{"compound": "ZnO:Ti (P63mc, [Ti] = 2.6×10²¹ cm⁻³, 6.25% of Zn sites)", "system": "periodic neutral doping, host r2SCAN lattice, single mirror plane at the site, without spin-orbit coupling", "method": "HSE06 on r²SCAN geometries", "remark": "not checked against measurements; another form is close in energy, and other methods may prefer it", "mean energy of the lowest majority-spin Ti d level in the conduction band (above the valence band edge) [eV]": 5.18, "bottom of the lowest majority-spin Ti d level in the conduction band (above the valence band edge) [eV]": 5.03, "top of the lowest majority-spin Ti d level in the conduction band (above the valence band edge) [eV]": 5.48, "filling of the lowest majority-spin Ti d level in the conduction band [%]": 0.0, "share on Ti of the lowest majority-spin Ti d level in the conduction band [%]": 74}